Calculated properties

r2SCAN predicts that diffusion of the interstitial C along the coincidence interface of B20 CoSi(001) with Ti-terminated TiN(111) (matched at 6:15 surface cells, rotated by 0°, TiN strained by 1.5% and -2.4%) (remark: this method missed its lab check; an idealized interface; the host has moments that may be an artifact; not relaxed in its magnetic state; r2SCAN probably overstates its magnetism; the interface was relaxed in a higher electronic state) has a ΔE_m ([100]) of 1.78 eV, a ΔE_m ([010]) of 1.78 eV, a lowest-direction migration energy relative to bulk of 1.17 eV and a migration barrier in the easiest direction minus the bulk's, plus the segregation energy of -2.88 eV.
r2SCAN gives diffusion of the pair of substitutional Sb and a vacancy on Si sites in bulk fluorite NiSi2 (remark: not checked against measurements) a migration activation energy of 1.58 eV.